Compound	Case	Functional	Remark	Result
reaction MoCp(CO)2(NO)* + O* → MoCp(CO)(NO)* + CO2* on Mo(110) precovered with 4.6 O per nm²	in-plane cell area 1.75 nm²	harmonic transition-state theory on optB88-vdW//rev-vdW-DF2	the same calculation in rev-vdW-DF2 missed its lab check on clean surfaces' barriers; the barrier may be too high, as the path starts above the reactants' lowest state; may be too fast, as any rise to the separated fragments isn't counted	log10(kf/s⁻¹) at 200 °C, per site at unit coverages -19.9; log10(kf/s⁻¹) at 300 °C, per site at unit coverages -14.1; log10(kf/s⁻¹) at 400 °C, per site at unit coverages -10.0
the reaction Ir(EtCp)* + O* → Ir(cyclo[C(CH2CH2)CHCHCHCH])* + OH* on Ir(100)	-	harmonic transition-state theory on optB88-vdW//rev-vdW-DF2	the same calculation in rev-vdW-DF2 missed its lab check on barriers	log10(kf/s⁻¹) at 200 °C, per site at unit coverages 0.3; log10(kf/s⁻¹) at 300 °C, per site at unit coverages 2.3; log10(kf/s⁻¹) at 400 °C, per site at unit coverages 3.7
reaction Ru(acac)2(CO)2* → Ru(acac)2(CO)* + CO* on Ru(0001) precovered with 4.4 C2H5 per nm²	1.59 nm² cell, acac: acetylacetonate	harmonic transition-state theory on rev-vdW-DF2	this method missed its lab check on clean surfaces' barriers; the layer rearranges into a higher form than its reference, and a lower one may exist; the search may have missed a lower arrangement of the layer; may be too fast, as any rise to the separated fragments isn't counted	log₁₀ of the forward rate constant kf (s⁻¹) at 200 °C 8.6; log₁₀ of the forward rate constant kf (s⁻¹) at 300 °C 9.3; log₁₀ of the forward rate constant kf (s⁻¹) at 400 °C 9.8
the reaction HCOOH* → HCO* + OH* on Rh(111) precovered with 1.9 (Cp) per nm²	1.57 nm² cell	harmonic transition-state theory on RPBE//rev-vdW-DF2	an adsorbed state may be short-lived	log₁₀ of the forward rate constant kf (s⁻¹) at 200 °C 3.8; log₁₀ of the forward rate constant kf (s⁻¹) at 300 °C 5.3; log₁₀ of the forward rate constant kf (s⁻¹) at 400 °C 6.3